Q: What does HSE06 (VASP, on relaxed structures, arrangements: 3, hybrid on mesh: True) give for the Si diffusion step along Si⁰–Si³⁺–O in SiO₂/Si(001) interface model A (entry 1, d(Si–Si) = 2.39 Å, ∠Si–O–Si = 118°)?
A: The defect formation energy relative to the atom in c-Si is 3.57 eV.

Task: estimate the r2SCAN (CP2K, on a learned potential's structure, repeats: 2x2x1, spin orbit: False) result for an elementary arsenic diffusion step from O to O past Si⁴⁺ at the interface of SiO₂ with (111)-oriented silicon (structural model A, site 14, Si-O-Si bridges of 139° and 118°).
Answer: defect formation energy relative to the atom in c-Si 3.71 eV

Q: What does r2SCAN (CP2K, relaxed, mesh: 1, repeats: 2x2x1, spin orbit: False) give for Ga hopping along Si⁰-Si²⁺-O at a Si(001)/SiO2 interface, model A (entry 57: Si-Si 2.32 Å, Si-O-Si 148°)?
A: The defect formation energy relative to the atom in c-Si is 2.93 eV.

Q: What does PET-MAD (a learned potential) give for a single P atom hopping along the O-Si⁴⁺-O unit at site 5, with Si-O-Si bond angles of 129° and 154°, in model C of the +2.4%-strained SiO₂/Si(110) interface?
A: The defect formation energy relative to the atom in c-Si is 3.74 eV and the E_final − E_initial for the jump is -0.700 eV.

Q: What does DFT-HSE06 give for the Si hop along Si³⁺–Ge–O (Ge on a second Si³⁺ site) in a-SiO₂ with an O vacancy (entry 6, d(Si–Si) = 2.32 Å, ∠Si–O–Si = 155°) at a strain of -2.2%?
A: The defect formation energy relative to the atom in c-Si is 3.39 eV, the E_final − E_initial for the jump is -0.830 eV and the migration energy is 1.14 eV.

Task: estimate the DFT-HSE06 result for Ge hopping along Si⁰-Si³⁺-O at a Si(110)/SiO2 interface, model D (entry 14: Si-Si 2.34 Å, Si-O-Si 127°) at -0.1% strain.
Answer: defect formation energy relative to the atom in c-Si 3.68 eV

Task: estimate the DFT-HSE06 result for a single B hop via Si⁰-Si²⁺-O (Si(001)/SiO₂ interface, model A, entry #34, r(Si-Si) = 2.38 Å, θ(Si-O-Si) = 142°).
Answer: defect formation energy relative to the atom in c-Si 2.67 eV, E_final − E_initial for the jump -0.470 eV and migration energy 0.19 eV

Q: What does DFT-HSE06 give for Sb migration along Si³⁺-O-Si⁴⁺ at the Si(110)/SiO₂ interface under -1.2% strain (model A, across site 19, Si-O-Si angle 143°)?
A: The defect formation energy relative to the atom in c-Si is 4.12 eV, the E_final − E_initial for the jump is -1.83 eV and the migration energy is 0.2 eV.

Task: estimate the PET-MAD (a learned potential) result for the Si⁰–Si²⁺–O diffusion pathway for oxygen at the interface between (001) silicon and SiO₂ (model B, entry 20: Si–Si = 2.36 Å, Si–O–Si = 142°).
Answer: defect formation energy relative to the atom in c-Si -1.21 eV

Task: estimate the HSE06 (CP2K, on relaxed structures, cutoff ry: 1400, force limit: 0.02) result for S hopping along O-Si⁴⁺-S(for O) in amorphous SiO2, model A (around 79: Si-O-Si 137° and 138°).
Answer: defect formation energy relative to the atom in c-Si 0.69 eV

Task: estimate the DFT-HSE06 result for the Si hop at the Si(110)/SiO₂ interface (model D, entry 25, path B_(Si⁰)–Si²⁺–O, r(Si–Si) = 2.35 Å, θ(Si–O–Si) = 134°).
Answer: defect formation energy relative to the atom in c-Si 1.56 eV, E_final − E_initial for the jump 1.43 eV and migration energy 1.44 eV

Task: estimate the PET-MAD (a learned potential) result for an elementary S diffusion step along Si⁰→Si²⁺→Ge (Ge-for-O substitution) at the interface of SiO₂ with (001)-oriented silicon (model B, entry 45, 2.33 Å Si–Si bond, 149° Si–O–Si angle) under an applied strain of -1.0%.
Answer: defect formation energy relative to the atom in c-Si -0.87 eV

Task: estimate the HSE06 (VASP, on relaxed structures, arrangements: 3) result for the H diffusion hop along the P_O–Si⁴⁺–(CH₂)_O path in a-SiO₂ (model E, around site 31, ∠Si–O–Si = 120° and 120°).
Answer: defect formation energy relative to the atom in c-Si -2.92 eV

Q: What does HSE06 (VASP, on a learned potential's structure, cutoff ev: 650, fock grid: Normal, spin orbit: False) give for P migration along Ge-O-Si³⁺ with Ge substituting for Si³⁺ at the Si(111)/SiO₂ interface (model A, across site 36, Si-O-Si angle 152°)?
A: The defect formation energy relative to the atom in c-Si is 2.36 eV.